Calculated properties

GGA-PBEsol gives AgBr (space group #136) a density of 5.135 g/cm3, an average nearest-neighbour interatomic distance of 2.625 Å, a cell length a of 7.421 Å, a length of lattice vector c of 4.411 Å and an average nearest-neighbor distance at the 4-coordinate Ag site of 2.665 Å. As measured, AgBr (bromyrite, Fm-3m) has a density of 6.473 g/cm³ (298 K).
r²SCAN gives CdLa2Ba (space group #99) a density of 5.692 g/cm3, an average nearest-neighbour interatomic distance of 3.492 Å, a cell length a of 3.975 Å, a length of lattice vector c of 9.738 Å and an average nearest-neighbor distance at the 13-coordinate Cd site of 3.693 Å.
r²SCAN gives GaAlNi (space group #38) a density of 5.778 g/cm3, an average nearest-neighbour interatomic distance of 2.451 Å, a cell length a of 4.145 Å, a cell parameter along the b axis of 5.207 Å, a length of lattice vector c of 8.277 Å and an average nearest-neighbor distance at the 10-coordinate Al site of 2.637 Å.
r²SCAN predicts that SiGe (space group Imm2) has a density of 3.920 g/cm3, an average nearest-neighbour interatomic distance of 2.375 Å, a cell length a of 3.909 Å, a cell parameter along the b axis of 12.92 Å, a length of lattice vector c of 6.760 Å and an average nearest-neighbor distance at the 4-coordinate Si site of 2.387 Å.
r²SCAN predicts that TiSnTe4 (space group P2221) has a density of 5.949 g/cm3, an average nearest-neighbour interatomic distance of 2.802 Å, a cell length a of 6.999 Å, a cell parameter along the b axis of 8.591 Å, a length of lattice vector c of 6.286 Å and an average nearest-neighbor distance at the 2-coordinate Te site of 2.795 Å.
HSE gives Al4ZnP4S (space group #160) a density of 2.677 g/cm3, an average nearest-neighbour interatomic distance of 2.340 Å, a cell length a of 3.867 Å, a length of lattice vector c of 47.31 Å and an average nearest-neighbor distance at the 4-coordinate Al site of 2.362 Å.
r2SCAN+rVV10 predicts that AgBO2 (space group #15) has a density of 5.220 g/cm3, an average nearest-neighbour interatomic distance of 1.649 Å, a cell length a of 6.251 Å, a cell parameter along the b axis of 8.130 Å, a length of lattice vector c of 4.037 Å and a β (conventional cell) of 110.8 degrees.
r²SCAN gives RbO2Cl (space group Cmcm) a density of 3.169 g/cm3, an average nearest-neighbour interatomic distance of 1.917 Å, a cell length a of 6.351 Å, a cell parameter along the b axis of 6.461 Å, a length of lattice vector c of 7.811 Å and an average nearest-neighbor distance at the 8-coordinate Rb site of 3.043 Å.